crystal; space group; system; experiment; method; calculated E_gap [eV]
VCuRbN2; #115; -; -; DFT-PBEsol; 0.00
Li2O (lithia); #224; -; Li2O (Fm-3m): band gap 8.0 eV (single crystal); HSEsol; 4.11
Zn2PCl; P3m1; -; -; DFT-HSE06; 0.43
trigonal trimagnesium diarsenide; -; +2% biaxial strain parallel to (10-10); unstrained Mg3As2 (cubic, Ia-3): band gap 2.6 eV; GW (G₀W₀@PBE); 1.30
HfSn2PtSe8; C2/m; -; -; DFT-HSE06; 0.72
BiSb3Se3Te3; -; free-standing 2D crystal, uniaxial strain of +1% in the sheet plane, transverse to the shortest primitive vector; -; DFT-PBEsol; 0.73
HfSnS3; #62; uniaxially strained by -3% along [010]; -; HSEsol; 1.40
Pd2Pt3Ge2Si3; #65; -; -; TPSS; 0.00
SnCdBa2H8; #99; -1% biaxial strain parallel to (001); -; PBE+D3(BJ); 0.00
AgCuBr2; #115; -; -; MS2; 0.57
vacancy-ordered double perovskite PdCs2I6; -; in the Rb2PdI6 lattice; -; B3LYP; 0.82
SnAl4O8; #12; +1.5% biaxial strain parallel to (001); -; DFT-r2SCAN; 4.17